Computed values

r2SCAN meta-GGA gives SrHCl (space group #129) (at 300 K) a lattice component of thermal conductivity (κl) of 4.3 W/(m K), a lattice thermal conductivity without isotope scattering of 4.4 W/(m K), a polycrystalline lattice thermal conductivity (100 nm grain size) of 3.5 W/(m K), a lattice contribution to the thermal diffusivity of 2.8 mm²/s, a CV per unit volume of 1.55 MJ/(m³ K) and a heat-capacity-weighted anharmonic phonon linewidth as a percentage of frequency of 2.0.
r2SCAN+rVV10 gives GaSiPS (space group P3m1) (at 600 K) a lattice component of thermal conductivity (κl) of 18 W/(m K), a lattice thermal conductivity without isotope scattering of 18 W/(m K), a polycrystalline lattice thermal conductivity (100 nm grain size) of 10 W/(m K), a lattice contribution to the thermal diffusivity of 9.5 mm²/s, a CV per unit volume of 1.87 MJ/(m³ K) and a heat-capacity-weighted anharmonic phonon linewidth as a percentage of frequency of 1.1.
r2SCAN meta-GGA predicts that Zn2PdF6 (space group #162) (at 300 K) has a lattice component of thermal conductivity (κl) of 6.3 W/(m K), a lattice thermal conductivity without isotope scattering of 6.4 W/(m K), a polycrystalline lattice thermal conductivity (100 nm grain size) of 4.3 W/(m K), a lattice contribution to the thermal diffusivity of 2.1 mm²/s, a CV per unit volume of 2.95 MJ/(m³ K) and a heat-capacity-weighted anharmonic phonon linewidth as a percentage of frequency of 2.7.
r2SCAN meta-GGA predicts that Ti2Rh (space group I4/mmm) (at 600 K) (remark: metallic, and in good metals electrons carry most of the heat; by r2SCAN, their part is 75 W/(m K) at 300 K; the lattice part leaves out scattering by electrons, so may be too high) has a phonon thermal conductivity along the a axis of 16 W/(m K), a phonon thermal conductivity along b of 16 W/(m K) and a c-axis lattice thermal conductivity of 8.9 W/(m K).
r2SCAN+rVV10 gives Ga7AlSb8 (space group #216) (at 600 K) a lattice component of thermal conductivity (κl) of 15 W/(m K), a lattice thermal conductivity without isotope scattering of 15 W/(m K), a polycrystalline lattice thermal conductivity (100 nm grain size) of 5.3 W/(m K), a lattice contribution to the thermal diffusivity of 10 mm²/s, a CV per unit volume of 1.43 MJ/(m³ K) and a heat-capacity-weighted anharmonic phonon linewidth as a percentage of frequency of 1.2.
r2SCAN meta-GGA predicts that Eu2MgSi2O7 (space group P-421m) (at 300 K) has a lattice component of thermal conductivity (κl) of 2.1 W/(m K), a lattice thermal conductivity without isotope scattering of 2.1 W/(m K), a polycrystalline lattice thermal conductivity (100 nm grain size) of 1.6 W/(m K), a lattice contribution to the thermal diffusivity of 0.97 mm²/s, a CV per unit volume of 2.13 MJ/(m³ K) and a heat-capacity-weighted anharmonic phonon linewidth as a percentage of frequency of 3.6.
r2SCAN meta-GGA predicts that CdSnF6 (space group #148) (at 300 K) has a phonon thermal conductivity along the a axis of 2.1 W/(m K), a phonon thermal conductivity along b of 2.1 W/(m K) and a c-axis lattice thermal conductivity of 2.9 W/(m K).
r2SCAN+rVV10 gives K2PdP2 (space group Cmcm) (at 300 K) a lattice component of thermal conductivity (κl) of 1.2 W/(m K), a lattice thermal conductivity without isotope scattering of 1.2 W/(m K), a polycrystalline lattice thermal conductivity (100 nm grain size) of 1.0 W/(m K), a lattice contribution to the thermal diffusivity of 0.82 mm²/s, a CV per unit volume of 1.50 MJ/(m³ K) and a heat-capacity-weighted anharmonic phonon linewidth as a percentage of frequency of 3.4.